With PET-MAD-S 1.6 (machine-learned potential), we obtain for SnGaNb6 in Pm-3 an enthalpy of formation of -0.23 eV/atom.

With r2SCAN+SOC, we obtain for ordered Hf0.5Zr1.5SnAs in P3m1 an enthalpy of formation of -0.86 eV/atom.

Calculations on Ca4Se3 in R-3m with r2SCAN meta-GGA yield an enthalpy of formation of -1.95 eV/atom.

Calculations on MgAg2SnSe4 in I-42m with SCAN (remark: doubtful: it includes the strain energy of another functional's geometry) yield an enthalpy of formation of -0.53 eV/atom.

Calculations on Pb2MnTe4 in R-3m with rev-vdW-DF2 yield an enthalpy of formation of -0.18 eV/atom.

With PET-MAD-S 1.6 (machine-learned potential), we obtain for ordered SnS0.4Se0.6 in I4/mmm an enthalpy of formation of -0.41 eV/atom.

With r2SCAN meta-GGA, we obtain for InRu4Mg5 in P4/mmm an enthalpy of formation of 0.15 eV/atom.

Calculations on PdAgSn6 in R-3 with DFT (PBEsol) yield an enthalpy of formation of -0.10 eV/atom.

With DFT (PBEsol), we obtain for Pt3NbTa in P4mm an enthalpy of formation of -0.66 eV/atom.

Calculations on Re2NbS4Se2 in P3m1 with RPA@r2SCAN yield an enthalpy of formation of -0.54 eV/atom.

With HSE06 hybrid DFT, we obtain for SnHgCu2SSe3 in Amm2 (remark: doubtful: it includes the strain energy of another functional's geometry) an enthalpy of formation of -0.32 eV/atom.

With MS0, we obtain for Sc3O in P6322 an enthalpy of formation of -1.53 eV/atom.

Calculations on ZrNbNi2Si4 in P4mm with DFT-LDA (remark: doubtful: it includes the strain energy of another functional's geometry) yield an enthalpy of formation of -0.70 eV/atom.

Calculations on ordered BeSnP1.5As0.5 in C2 with HSE06 hybrid DFT yield an enthalpy of formation of -0.28 eV/atom.

Calculations on IrCoZnGa in F-43m with DFT-LDA yield an enthalpy of formation of -0.29 eV/atom.

Calculations on YMnCoGe2 in I-4m2 with r2SCAN meta-GGA (remark: doubtful: it includes the strain energy of another functional's geometry) yield an enthalpy of formation of -0.55 eV/atom.